Ta$_3$V$_2$C$_5$ (R$\bar{3}$m) by r2SCAN+D3(BJ) -> density of states N(E) averaged over approximately E$_F$ ± 0.4 eV 0.416 states/eV per atom
VTaO4 (I-4m2) by WC -> density of states N(E) averaged over approximately E$_F$ ± 0.4 eV 0.464 states/eV per atom, spin polarization ratio near the Fermi energy 92.41 %, highest spin moment of any atom 1.798 μB
Mn$_5$ZnGa$_4$ (P4/mmm) by LDA -> density of states N(E) averaged over approximately E$_F$ ± 0.4 eV 0.654 states/eV per atom, spin polarization ratio near the Fermi energy -22.09 %, highest spin moment of any atom 2.335 μB
RhCo$_2$Al$_4$ (R$\bar{3}$m) by HISS -> density of states N(E) averaged over approximately E$_F$ ± 0.4 eV 0.412 states/eV per atom
Sr$_4$Nb$_3$O$_{10}$ (I4/mmm), neutral niobium vacancy (site 1 of 2), 34-atom cell by PBEsol -> density of states N(E) averaged over approximately E$_F$ ± 0.4 eV 0.044 states/eV per atom
6R-TaSe$_2$, tungsten at the tantalum position (site 1 of 2), 1 in 8 by optB88-vdW -> density of states N(E) averaged over approximately E$_F$ ± 0.4 eV 0.606 states/eV per atom
Y2MnPt3Al4 (C222), Tl substituting for Al (site 2 of 3), 1 in 12 by PBEsol -> density of states N(E) averaged over approximately E$_F$ ± 0.4 eV 0.619 states/eV per atom, spin polarization ratio near the Fermi energy -12.18 %, total spin moment m$_s$ of the cell 7.205 μB, highest spin moment of any atom 2.718 μB
TiVO4 (Pmc21) by PBEsol -> density of states N(E) averaged over approximately E$_F$ ± 0.4 eV 0.244 states/eV per atom, spin polarization ratio near the Fermi energy 67.28 %, highest spin moment of any atom 0.776 μB
CaLa$_3$Pt$_2$ (Pmc2$_1$), neutral calcium-on-platinum antisite defect (next to 2 Ca and 5 La), 24-atom cell by optB88-vdW -> density of states N(E) averaged over approximately E$_F$ ± 0.4 eV 1.031 states/eV per atom
Pd, zirconium at a substitutional site, 1 in 27 by r2SCAN+D3(BJ)-ATM -> density of states N(E) averaged over approximately E$_F$ ± 0.4 eV 1.403 states/eV per atom
V$_2$W$_5$C$_2$N$_5$ (P3m1), molybdenum at the tungsten position (site 4 of 5), 6.67% Mo by r2SCAN+SOC -> density of states N(E) averaged over approximately E$_F$ ± 0.4 eV 0.321 states/eV per atom
Ba2Nb13AgO18 (Fmm2) by r²SCAN -> density of states N(E) averaged over approximately E$_F$ ± 0.4 eV 0.291 states/eV per atom